DFT results

r2SCAN meta-GGA gives orthorhombic intermetallic CaLa4Ir2 (space group Ima2) a nearest-neighbour bond length d(La–Ir) of 2.71 angstrom and a nearest-neighbour bond length d(Ca–Ir) of 3.09 angstrom.

r2SCAN meta-GGA predicts that Sr3EuHf4O12 (space group Pm) has an abs(m_spin) on Eu (SOC) of 6.70 μB and a total spin moment (SOC included) of 6.98 μB per formula unit.

r2SCAN+rVV10 gives trigonal Hg3UF6 (mercury uranium fluoride) (space group P-31m) a L* of 84, an a* (CIELAB colour) of 0.00, a b* value of 3 and a C* value in CIELAB color space of 3.

r2SCAN meta-GGA gives MgAu5Al (space group P4/mmm) a calculated Eg^SOC of 0.00 eV.

r2SCAN+rVV10 predicts that orthorhombic CuTa2Se5 (copper tantalum selenide) (space group Cmcm) has a plasma frequency of 2.67 eV, an RMS Fermi velocity of 3.48 ×10⁵ m/s, a ρλ of 30.3 ×10⁻¹⁶ Ω m², a minimum plasma frequency of 0.46 eV, a largest principal plasma frequency of 4.37 eV and an electrical resistivity times electron mean free path (ρ·λ) for transport along the best axis of 13.2 ×10⁻¹⁶ Ω m².

r2SCAN meta-GGA predicts that monoclinic intermetallic Nb3WMo (space group C2/m) has a modulus of elasticity in shear of 65.3 GPa, an E-modulus of 178 GPa, a Poisson ratio (ν) of 0.36, a ρ_calc of 10.9 g/cm3, a bulk modulus B of 219 GPa and a universal elastic anisotropy index of 1.2.

r2SCAN meta-GGA predicts that tetragonal intermetallic ZrFePd6 (space group P4/mmm) has an ε″ (interband, 0.5 eV) of 25, an ε″ (interband, 0.75 eV) of 22, an ε″ (interband, 1 eV) of 31, an ε″ (interband, 1.25 eV) of 34, an ε″ (interband, 1.5 eV) of 37 and an ε″ (interband, 2 eV) of 34.

r2SCAN meta-GGA gives hexagonal La2GaAl2Si (lanthanum gallium aluminum silicide) (space group P-6m2) a Vzz(La) of 3.62 ×10²¹ V/m², an EFG asymmetry (La) of 0.00, a magnitude of CQ(La) of 18.0 MHz, a highest La NQR frequency of 3.86 MHz, a Vzz(Ga) of 2.56 ×10²¹ V/m² and an EFG asymmetry (Ga) of 0.00.

r2SCAN+rVV10 gives tetragonal intermetallic BaZn2SnBi (space group P4/nmm) an atomic volume of 26.6 A^3/atom.

r2SCAN+rVV10 gives Cs6MgBr8 (space group Fm-3m) an energy separation between the two highest valence bands of 0.00 eV.

r2SCAN meta-GGA predicts that hexagonal YRh3Si2 (yttrium rhodium silicide) (space group P6/mmm) has a modulus of elasticity in shear of 110 GPa, an E-modulus of 277 GPa, a Poisson ratio (ν) of 0.26, a ρ_calc of 7.92 g/cm3, a bulk modulus B of 189 GPa and a universal elastic anisotropy index of 0.08.

r2SCAN meta-GGA predicts that tetragonal intermetallic V5IrPt4 (space group P4/mmm) has a bulk modulus of 230 GPa.